First-principles data

With PBEsol, we obtain for cubic ordered Mg0.25Zn0.75Se in P-43m an E_f of -0.79 eV/atom.